HSE06 + one-dimensional multiphonon theory predicts that Si on Ga's site next to a vacancy of Ga in InGaZnO4 [P2/m] (with its cations ordered, net spin 1 μB at charge +1 and 0 μB at charge 0) (remark: one charge is never the lowest (negative U); the carrier changes its orbital on the way; other routes probably dominate; such values missed their lab check badly, and real capture can be far faster) has a direct multiphonon-emission cross section for conduction-band electron capture at 300 K, q = +1 of 7.1e-17 cm², a direct multiphonon-emission cross section for conduction-band electron capture at 150 K, q = +1 of 1.7e-16 cm², a direct multiphonon-emission cross section for conduction-band electron capture at 450 K, q = +1 of 4.2e-17 cm², a direct multiphonon electron capture coefficient at 300 K for the defect in charge state +1 of 1.7e-09 cm³/s and an activation energy of the electron capture cross-section near 300 K, charge state +1 of -0.03 eV.
DD-r2SCAN + one-dimensional multiphonon theory with HSE06 coupling gives the N interstitial (N_i) in 3C-SiC (spin magnetic moments of 0 and 1 μB in charge states +1 and 0, respectively) (remark: the spin is unsure; a lower electronic state was found; other routes probably dominate; such values missed their lab check badly, and real capture can be far faster) a direct multiphonon-emission cross section for conduction-band electron capture at 300 K, q = +1 of 4.9e-23 cm².
r2SCAN + one-dimensional multiphonon theory with HSE06 coupling gives Sn incorporated on the As sublattice (Sn_As) in zinc-blende GaAs (spin magnetic moments of 1 and 0 μB in charge states 0 and -1, respectively) (remark: depends on the cell's size; from an extrapolated curve; near or past the s-wave limit, so it only shows fast capture; such values missed their lab check badly, and real capture can be far faster) a direct NMP hole capture cross section, 300 K, charge state -1 of 1.8e-13 cm².
HSE06 + one-dimensional multiphonon theory gives a defect pair of Hf incorporated on the Si sublattice and the O interstitial (Hf_Si–O_i) in beta-Si3N4 (μ_tot(q = -1) = 1 μB, μ_tot(q = -2) = 0 μB, q = -2 in a metastable atomic configuration) (remark: one charge is never the lowest (negative U); such values missed their lab check badly, and real capture can be far faster) a direct multiphonon-emission cross section for conduction-band electron capture at 300 K, q = -1 of 1.9e-23 cm², a direct multiphonon-emission cross section for conduction-band electron capture at 450 K, q = -1 of 3.6e-22 cm², a direct multiphonon electron capture coefficient at 300 K for the defect in charge state -1 of 2.6e-16 cm³/s and an activation energy of the electron capture cross-section near 300 K, charge state -1 of 0.18 eV.
r2SCAN + one-dimensional multiphonon theory with HSE06 coupling predicts that a defect pair of Cd incorporated on the Ga sublattice and Zn incorporated on the Ga sublattice (Cd_Ga–Zn_Ga) in α-GaN (μ_tot(q = -1) = 1 μB, μ_tot(q = -2) = 0 μB, q = -2 in a metastable atomic configuration) (remark: the pair isn't bound at some charges; from an extrapolated curve; other routes probably dominate; such values missed their lab check badly, and real capture can be far faster) has a direct NMP hole capture cross section, 300 K, charge state -2 of 1e-15 cm².
DD-r2SCAN + one-dimensional multiphonon theory with HSE06 coupling gives a defect pair of Zn on a lattice site and the C interstitial (Zn_Si–C_i) in diamond cubic Si (μ_tot(q = -1) = 1 μB, μ_tot(q = -2) = 0 μB, q = -1 in a metastable atomic configuration) (remark: the same atoms are lower as another defect; such values missed their lab check badly, and real capture can be far faster) a direct multiphonon-emission cross section for conduction-band electron capture at 300 K, q = -1 of 1.6e-16 cm².
HSE06 + one-dimensional multiphonon theory predicts that Mo on In's site next to interstitial H in bixbyite In2O3 [Ia-3] (on the In site with 6 O neighbours at a mean 2.19 Å, net spin 1 μB at charge +3 and 2 μB at charge +2) (remark: the pair isn't bound at some charges; from an extrapolated curve; such values missed their lab check badly, and real capture can be far faster) has a direct multiphonon-emission cross section for conduction-band electron capture at 300 K, q = +3 of 1.4e-14 cm², a direct multiphonon-emission cross section for conduction-band electron capture at 150 K, q = +3 of 1.9e-14 cm², a direct multiphonon-emission cross section for conduction-band electron capture at 450 K, q = +3 of 1.2e-14 cm², a direct multiphonon electron capture coefficient at 300 K for the defect in charge state +3 of 3.5e-07 cm³/s and an activation energy of the electron capture cross-section near 300 K, charge state +3 of -0.01 eV.
DD-r2SCAN + one-dimensional multiphonon theory with HSE06 coupling gives a defect pair of Ca incorporated on the Hf sublattice and the F interstitial (Ca_Hf–F_i) in m-HfO2 (μ_tot(q = -2) = 1 μB, μ_tot(q = -3) = 0 μB, q = -2 in a metastable atomic configuration) (remark: one charge is never the lowest (negative U); the host also self-traps holes; from an extrapolated curve; near or past the s-wave limit, so it only shows fast capture; such values missed their lab check badly, and real capture can be far faster) a direct NMP hole capture cross section, 300 K, charge state -3 of 1.3e-14 cm².
r2SCAN + one-dimensional multiphonon theory with HSE06 coupling gives Ni on Ti's site in anatase TiO2 [I41/amd] (net spin 1 μB at charge +1 and 0 μB at charge 0) (remark: the same atoms are lower as another defect; the host also self-traps holes; from an extrapolated curve; such values missed their lab check badly, and real capture can be far faster) a direct NMP hole capture cross section, 300 K, charge state 0 of 2.4e-17 cm².
r2SCAN + one-dimensional multiphonon theory with HSE06 coupling predicts that Au incorporated on the Ge sublattice (Au_Ge) in rutile GeO2 (spin magnetic moments of 1 and 2 μB in charge states 0 and -1, respectively) (remark: other routes probably dominate; such values missed their lab check badly, and real capture can be far faster) has a direct multiphonon-emission cross section for conduction-band electron capture at 300 K, q = 0 of 1.9e-20 cm².
DD-r2SCAN + one-dimensional multiphonon theory with HSE06 coupling gives Co incorporated on the Hf sublattice (Co_Hf) in zircon-type HfSiO4 (spin magnetic moments of 6 and 5 μB in charge states +1 and 0, respectively) (remark: the same atoms are lower as another defect; the spin is unsure; a real capture probably passes through an excited state; from an extrapolated curve; near or past the s-wave limit, so it only shows fast capture; such values missed their lab check badly, and real capture can be far faster) a direct NMP hole capture cross section, 300 K, charge state 0 of 8.4e-14 cm².
r2SCAN + one-dimensional multiphonon theory with HSE06 coupling gives a defect pair of N incorporated on the O sublattice and the F interstitial (N_O–F_i) in α-quartz SiO2 (spin magnetic moments of 1 and 0 μB in charge states +1 and 0, respectively) (remark: from an extrapolated curve; such values missed their lab check badly, and real capture can be far faster) a direct NMP hole capture cross section, 300 K, charge state 0 of 6.7e-16 cm².
DD-r2SCAN + one-dimensional multiphonon theory with HSE06 coupling gives C incorporated on the Al sublattice (C_Al) in 2H-AlN (spin magnetic moments of 1 and 0 μB in charge states 0 and -1, respectively) (remark: from an extrapolated curve; other routes probably dominate; such values missed their lab check badly, and real capture can be far faster) a direct NMP hole capture cross section, 300 K, charge state -1 of 1.1e-22 cm².
DD-r2SCAN + one-dimensional multiphonon theory with HSE06 coupling gives rhenium on the tin site in rutile stannic oxide (net spin 2 μB at charge +1 and 3 μB at charge 0) (remark: other routes probably dominate; depends on where the coupling is taken; such values missed their lab check badly, and real capture can be far faster) a direct multiphonon-emission cross section for conduction-band electron capture at 300 K, q = +1 of 7.9e-18 cm².
HISS + one-dimensional multiphonon theory with HSE06 coupling predicts that a defect pair of Sn incorporated on the Ga sublattice and a vacant O site (Sn_Ga–Vac_O) in β-Ga2O3 [C2/m, monoclinic] (Ga site: 4-fold O coordination, mean distance 1.84 Å, O site: 3-fold Ga coordination, mean distance 1.91 Å, net moment 1 μB (q = +2) and 0 μB (q = +1), metastable geometry for q = +2) (remark: one charge is never the lowest (negative U); the pair isn't bound at some charges; the host also self-traps holes; the repulsion is overstated; such values missed their lab check badly, and real capture can be far faster) has a direct NMP hole capture cross section, 300 K, charge state +1 of 9.7e-22 cm².
HISS + one-dimensional multiphonon theory with HSE06 coupling gives a vacant La site (Vac_La) in rhombohedral LaAlO3 (spin magnetic moments of 4 and 3 μB in charge states +1 and 0, respectively) (remark: the spin is unsure; a real capture probably passes through an excited state; from an extrapolated curve; such values missed their lab check badly, and real capture can be far faster) a direct NMP hole capture cross section, 300 K, charge state 0 of 5.5e-16 cm².
DD-r2SCAN + one-dimensional multiphonon theory with HSE06 coupling gives Ag incorporated on the Al sublattice (Ag_Al) in alpha-Al2O3 [R-3c, rhombohedral] (spin magnetic moments of 1 and 2 μB in charge states +1 and 0, respectively) (remark: from an extrapolated curve; other routes probably dominate; depends on where the coupling is taken; such values missed their lab check badly, and real capture can be far faster) a direct NMP hole capture cross section, 300 K, charge state 0 of 4.1e-22 cm².
DD-r2SCAN + one-dimensional multiphonon theory with HSE06 coupling gives vanadium (V, which isn't a vacancy) on Si's site in Si2N2O [Cmc21] (net spin 0 μB at charge +1 and 1 μB at charge 0) (remark: depends on where the coupling is taken; such values missed their lab check badly, and real capture can be far faster) a direct NMP hole capture cross section, 300 K, charge state 0 of 5.9e-21 cm².
HISS + one-dimensional multiphonon theory with HSE06 coupling predicts that the H interstitial (H_i) in wurtzite BeO [P6_3mc, hexagonal] (μ_tot(q = +1) = 0 μB, μ_tot(q = 0) = 1 μB, q = +1 in a metastable atomic configuration) (remark: one charge is never the lowest (negative U); one vibration describes it poorly; the carrier changes its orbital on the way; from an extrapolated curve; near or past the s-wave limit, so it only shows fast capture; such values missed their lab check badly, and real capture can be far faster) has a direct multiphonon-emission cross section for conduction-band electron capture at 300 K, q = +1 of 3.5e-13 cm².
HSE06 + one-dimensional multiphonon theory gives Ru incorporated on the Cd sublattice (Ru_Cd) in zinc-blende CdTe [F-43m, cubic] (μ_tot(q = +1) = 3 μB, μ_tot(q = 0) = 4 μB, q = +1 in a metastable atomic configuration) (remark: a lower electronic state was found; from an extrapolated curve; near or past the s-wave limit, so it only shows fast capture; such values missed their lab check badly, and real capture can be far faster) a direct NMP hole capture cross section, 300 K, charge state 0 of 5.3e-14 cm², a direct NMP hole capture cross section, 150 K, charge state 0 of 8.2e-14 cm², a direct NMP hole capture cross section, 450 K, charge state 0 of 3.9e-14 cm², a hole capture coefficient C_p at 300 K by direct multiphonon capture, initial charge state 0 of 7e-07 cm³/s and an activation energy of the hole capture cross section near 300 K for charge state 0 of -0.02 eV.
HSE06 + one-dimensional multiphonon theory gives interstitial O (O_i) in HfZrO4 [Pc, monoclinic] (spin magnetic moments of 1 and 0 μB in charge states +1 and 0, respectively) (remark: one charge is never the lowest (negative U); the carrier changes its orbital on the way; the host also self-traps holes; from an extrapolated curve; depends on where the coupling is taken; such values missed their lab check badly, and real capture can be far faster) a direct NMP hole capture cross section, 300 K, charge state 0 of 2.6e-16 cm², a direct NMP hole capture cross section, 150 K, charge state 0 of 3.6e-16 cm², a direct NMP hole capture cross section, 450 K, charge state 0 of 2.1e-16 cm², a hole capture coefficient C_p at 300 K by direct multiphonon capture, initial charge state 0 of 1.9e-09 cm³/s and an activation energy of the hole capture cross section near 300 K for charge state 0 of -0.01 eV.
HSE06 + one-dimensional multiphonon theory predicts that As on O's site in wurtzite ZnO [P63mc] (net spin 2 μB at charge +1 and 1 μB at charge 0) (remark: from an extrapolated curve; depends on where the coupling is taken; such values missed their lab check badly, and real capture can be far faster) has a direct NMP hole capture cross section, 300 K, charge state 0 of 3e-17 cm², a direct NMP hole capture cross section, 150 K, charge state 0 of 1.2e-17 cm², a direct NMP hole capture cross section, 450 K, charge state 0 of 7.5e-17 cm², a hole capture coefficient C_p at 300 K by direct multiphonon capture, initial charge state 0 of 2.7e-10 cm³/s and an activation energy of the hole capture cross section near 300 K for charge state 0 of 0.05 eV.
HSE06 + one-dimensional multiphonon theory predicts that Pt incorporated on the Ga sublattice (Pt_Ga) in cubic GaP (spin magnetic moments of 1 and 0 μB in charge states -2 and -3, respectively) (remark: such values missed their lab check badly, and real capture can be far faster) has a direct multiphonon-emission cross section for conduction-band electron capture at 300 K, q = -2 of 3.5e-18 cm², a direct multiphonon-emission cross section for conduction-band electron capture at 150 K, q = -2 of 5.7e-19 cm², a direct multiphonon-emission cross section for conduction-band electron capture at 450 K, q = -2 of 7.3e-18 cm², a direct multiphonon electron capture coefficient at 300 K for the defect in charge state -2 of 6.6e-11 cm³/s and an activation energy of the electron capture cross-section near 300 K, charge state -2 of 0.05 eV.